Simulation summary

* LaAlN2 [C2/c]: HSE06 calculated band gap 2.52 eV
* Ga7AsN8 [Cm]: r²SCAN+rVV10 enthalpy of formation -0.56 eV per atom
* TiSi5O12 [C2]: r²SCAN, of the electrons alone, at long wavelengths linear birefringence 0.045, refractive index 1.608
* WBaON2 [Pna21]: r²SCANh high-frequency dielectric constant 6.57, lowest zone-centre optical mode frequency 91 cm⁻¹, highest optical phonon frequency for q → 0 including the nonanalytic term 1040 cm⁻¹
* Ir4OsNiTa3Y3Sb6 [Pmm2]: r2SCAN bulk modulus B 143 GPa
* 2H delafossite FeCuO2, double counting: following, bands: pbesol, kelvin: 600: PBEsol+DMFT at 600 K with no U on the anions relative DMFT spectral weight of the magnetic ions at the poorer gap edge (taken as 0 for no gap or a gap set by a wide band) 10 %
* Ag3YSe3 [P1]: r²SCAN+rVV10 enthalpy of formation -0.83 eV per atom
* CsYTe2 [R-3m]: HSE06 enthalpy of formation -1.61 eV per atom
* Sc(C2H3O3N2)(OH)F [P21]: HSE06, of the electrons alone, at long wavelengths refractive index 1.586, linear birefringence 0.210
* ordered Cd0.25Zn0.75Sb2 [P21]: r²SCAN+rVV10 shear modulus G 22 GPa, Young's modulus 57 GPa
* Nd6Sr21O26 [I4/mmm]: r2SCAN ρ_calc 5.67 g cm⁻³, E_compound − E_competing phases 68 meV atom⁻¹, Fermi-level density of states 0.18 per eV per atom
* CuNi2Fe [P4/mmm]: r2SCAN ρ_calc 8.83 g cm⁻³, E_compound − E_competing phases 74 meV atom⁻¹, atomisation energy per atom 4.48 eV per atom, Fermi-level density of states 0.58 per eV per atom
* MoAc2SrO6 [P21/c]: r²SCAN+U bulk modulus B 130 GPa
* Cd3Cs4Te7 [Cm]: HSE06 calculated band gap 0.99 eV
* BiLaO2Se [Cmcm]: r2SCAN shear modulus G 38 GPa, Young's modulus 99 GPa
* BeW6O12 [P1]: r2SCAN enthalpy of formation -2.10 eV per atom